DFT results

SnGe₇ in P3m1, no. 156 by LDA → computed gap between filled and empty levels 0.000 eV
Ga₄SbAs₃ in P3m1, no. 156, substitutional Pb impurity at the Ga site (Pb(Ga)) (site 3 of 4), 1 in 16 by PBEsol → computed gap between filled and empty levels 0.000 eV
Be₄TeO₇ in F-43m, no. 216 by HSE06@PBE → computed gap between filled and empty levels 3.050 eV
Mo₄S₅Te₃ in P3m1, no. 156 by HSEsol → computed gap between filled and empty levels 0.104 eV
zirconium silicon sulfide in P4/nmm, no. 129, under -2.4% of biaxial strain in the (001) plane by PBE → computed gap between filled and empty levels 0.000 eV
In₃As₂Sb in P3m1, no. 156, neutral In-on-As antisite (In(As)) (site 1 of 2), 24-atom cell by PBE+D3 → computed gap between filled and empty levels 0.000 eV
Mo2S3Se in Pmn21, Sb substituting for Mo (next to 3 S and 3 Se), 25% Sb by PBE+D3(BJ) → computed gap between filled and empty levels 0.000 eV
SnSi₂CGe₂ in P3m1, no. 156, substitutional B impurity at the Si site (B(Si)) (next to 1 C), under -2% of biaxial strain in the (0001) plane (on the ordered crystal's own axes), 25% B by LDA → computed gap between filled and empty levels 0.000 eV
Al2NP in P3m1, neutral P-on-N antisite, 72-atom cell by HSE03 → computed gap between filled and empty levels 0.151 eV
SiGe₇ in P-43m, no. 215, substitutional Al impurity at the Si site (Al(Si)), 1 in 4 by PBEsol → computed gap between filled and empty levels 0.000 eV
HfTiSe₄ in Pc, no. 7 by PBEsol → computed gap between filled and empty levels 0.000 eV
InGa3Sb4 in Amm2, Sn substituting for Sb (next to 2 Ga and 2 In), 12.5% Sn by RPBE → computed gap between filled and empty levels 0.000 eV
Ge₂Si₉C in P3m1, no. 156, neutral Si-on-Ge antisite (Si(Ge)) (site 2 of 2), 48-atom cell by HSE06 → computed gap between filled and empty levels 0.000 eV
zinc metavanadate in C2, no. 5, neutral vacancy on the O sublattice (v(O)) (site 3 of 3), 36-atom cell by HSE06 → computed gap between filled and empty levels 1.470 eV, net spin moment of the cell 2 μB, largest spin moment on one atom 0.694 μB
double perovskite Cs2AgInBr6 in Fm-3m by LDA → computed gap between filled and empty levels 0.023 eV
Ag3Cu5O4 in Cm, Pb substituting for Cu (site 1 of 4), 20% Pb by r2SCAN → computed gap between filled and empty levels 0.000 eV